Compound & Space group & System & Theory & Remark & N↑ − N↓ in the atom's Voronoi cell [electrons] \\
\hline
HfO$_2$ (hafnium oxide) & No. 29 & Ta-Al pair (Ta$_{\mathrm{Hf}}$–Al$_{\mathrm{Hf}}$), charge -1, spin 1/2, about C1 symmetry, nucleus: Hf with 7 O at 2.08 to 2.26 Å, 3.36 Å from the atom with the most spin & r2SCAN on HSE06 geometries & the electron may be partly the host's own & 0.009 \\